Computed values

Formula & Space group & System & Theory & Result \\
\hline
Ba4Bi2S & I4/mmm & at 4.5 GPa & SG4 & volume 38.2 Å³/atom \\
cubic InTlH$_6$ & Fm-3m & - & HSE06 & calculated band gap 0.00 eV \\
ZrRhAgSn & F-43m & - & r2SCAN & volume 18.1 Å³/atom \\
tetragonal Sr$_4$Hf$_3$O$_{10}$ & I4/mmm & under biaxial strain of -0.5% in the (110) plane & PBEsol & volume 14.2 Å³/atom \\
Zr2Ti4FeAs2 & Amm2 & - & PBEsol+DMFT & largest lasting moment of a d shell in the paramagnet 0.235 μB; largest instantaneous moment of a d shell 1.747 μB; mass enhancement of the quasiparticles 1.225 \\
tetragonal ZnAl$_2$HfN$_4$ & I-42m & - & PBEsol & static dielectric constant 10.2 \\
monoclinic MoSeTe & C2/m & - & r2SCAN+D3(BJ) & shortest distance from Mo to another atom 2.495 Å \\
tetragonal Sc$_5$RuAu$_4$ & P4/mmm & - & r2SCAN & density 9.858 g/cm³; mean distance to the nearest neighbour 2.877 Å; lattice constant a 3.313 Å; lattice constant c 17.09 Å; mean distance from the Ru site to its 8 nearest neighbours 2.797 Å \\